Calculated properties

With optPBE-vdW, we obtain for Ga3AsN2 (space group P3m1) a computed band gap E_g of 0.00 eV.

Calculations on the calcium scandium copper telluride CaScCuTe3 (space group P21/m) (in the SrScCuTe3 lattice) with HSE06 yield a computed band gap E_g of 1.01 eV.

With PBEsol, we obtain for ZrRh2Zn intermetallic (space group Fm-3m) a computed band gap E_g of 0.00 eV.

Calculations on ZnIn4N4S (space group R3m) (+1% biaxial strain parallel to (0001)) with HSE06 yield a computed band gap E_g of 0.44 eV.

Calculations on NaGaAsH (space group P3m1) with GW (G0W0 from PBE) yield a computed band gap E_g of 2.01 eV.

Calculations on Ge5SSeTe3 (space group Cm) (+2% biaxial strain parallel to (001)) with HSE06 yield a computed band gap E_g of 0.64 eV.

With M11-L, we obtain for Ca3Zn3BiAs2H3 (space group R3) (in the Ca3Zn3BiSb2H3 lattice) a computed band gap E_g of 1.54 eV.

Calculations on AgAu (space group P4/nmm) with LAK yield a computed band gap E_g of 0.00 eV.

Calculations on W2MoSi2C5 (space group P3m1) with rSCAN yield a computed band gap E_g of 0.00 eV.

With HSE12s+SOC, we obtain for W5MoSi2 (space group P-4m2) a computed band gap E_g of 0.00 eV.

Calculations on TiCr2 (space group Fd-3m) (+2.25% shear strain between [001] and [110]) with HSE06 yield a computed band gap E_g of 0.00 eV.

Calculations on the strontium silver oxide SrAgO2 (space group P4/mmm) with HISS yield a computed band gap E_g of 0.00 eV.

With r2SCAN+SOC, we obtain for Ga2AlBSb4 (space group P3m1) (-2% biaxial strain parallel to (0001)) a computed band gap E_g of 0.00 eV.

Calculations on cubic perovskite rubidium calcium tribromide with MS-PBEl yield a computed band gap E_g of 4.95 eV.

With LDA, we obtain for In2AlP2Sb (space group Cm) a computed band gap E_g of 0.36 eV.

Calculations on the cesium mercury selenide Cs2HgSe (space group Fm-3m) with WC yield a computed band gap E_g of 1.64 eV.